First-principles data

Crystal & Symmetry & Case & Method & Remark & Calculated E$_{g}$^dir [eV] & observed \\
\hline
HgBe4S5 & I-4m2 & - & DFT-HSE06 & - & 3.102 & - \\
LiMgH$_{3}$ & R3c & sheared by +1.5% between the [11$\bar{2}$0] and [1$\bar{1}$00] axes & DFT-HSE06 & - & 5.440 & - \\
Na$_{2}$ThP$_{2}$ & P$\bar{3}$m1 & +1.5% [0001] uniaxial strain & DFT-HSE06 & - & 2.246 & - \\
HfGeO$_{4}$ & Cmmm & under biaxial strain of +3% in the (001) plane, other dimensions fixed & DFT-PBEsol & - & 1.368 & - \\
Ag$_{2}$TeI$_{4}$ & I4/m & under biaxial strain of +1.6% in the (100) plane, other dimensions fixed & DFT-r2SCAN & - & 1.780 & - \\
MgAgBr$_{3}$ & R$\bar{3}$ & cell parameters taken from MgAgCl$_{3}$ & DFT-HSE06 & - & 4.093 & - \\
BeHg$_{2}$Zn$_{2}$Se$_{5}$ & I$\bar{4}$m2 & +2.4% [100] uniaxial strain & rev-vdW-DF2 & - & 0.265 & - \\
Cs$_{2}$ZrF$_{6}$ & P$\bar{3}$m1 & cell parameters taken from Cs$_{2}$TiF$_{6}$ & GLLB-SC & - & 11.30 & - \\
BaHfS$_{3}$ & R$\bar{3}$c & - & SOGGA11-X & - & 3.631 & - \\
ZrRuTe & F-43m & - & HSE12 & - & 1.960 & - \\
SnGeSi$_{4}$ & P3m1 & - & DFT-HSE06 & doubtful & 0.481 & - \\
H4SnNI3 & R3 & on the lattice of H4SnNBr3 & DFT-HSE06 & - & 1.476 & - \\
Lu$_{2}$C$_{3}$N$_{6}$ & C2/m & cell parameters taken from Y$_{2}$C$_{3}$N$_{6}$ & DFT-HSE06 & - & 3.893 & - \\
Sc$_{5}$GaN$_{6}$ & Pmmm & cell parameters taken from Sc$_{5}$InN$_{6}$ & DD-RSH-CAM & - & 1.583 & - \\
AlB$_{4}$N$_{5}$ & I$\bar{4}$m2 & +2% [110] uniaxial strain & evGW0@r2SCAN & - & 5.223 & - \\
akimotoite (MgSiO$_{3}$) & R$\bar{3}$ & +4.5% [0001] uniaxial strain & DFT-r2SCAN & - & 6.736 & unstrained MgSiO3 (enstatite, Pbca): band gap 8.8 eV (300 K, normal-incidence specular reflectance) \\
PbCd3S4 & Cm & +1% biaxial strain in the (100) plane & DFT-r2SCAN & - & 2.254 & - \\
HfZr$_{2}$GeC$_{4}$ & P3m1 & cell parameters taken from HfZr$_{2}$SiC$_{4}$ & HLE17 & - & 1.421 & - \\
InGa$_{4}$As$_{5}$ & R3m & - & DFT-HSE06 & - & 0.818 & Ga0.8In0.2As (alloy, F-43m): band gap 1.13 eV (film, 300 K, direct; epitaxial single crystal on (100) GaAs, n = 1e17-1e18 cm-3, electroreflectance) \\
Ba$_{2}$LaTaO$_{6}$ & C2/m & - & MGGAC & - & 4.401 & - \\
Sn$_{3}$GeS$_{2}$Se$_{6}$ & P3m1 & +1.6% biaxial strain parallel to (0001) & r2SCAN+D3(BJ) & - & 0.748 & - \\
K$_{2}$CaIBr$_{3}$ & Cm & +2% [010] uniaxial strain & DFT-HSE06 & - & 4.704 & - \\
WAlO$_{4}$ & C2/m & -0.5% biaxial strain parallel to (010) & DD-r2SCANH & - & 2.917 & - \\
HgZnTe2 & I-42d & at 4.5 GPa & DFT-HSE06 & - & 1.284 & - \\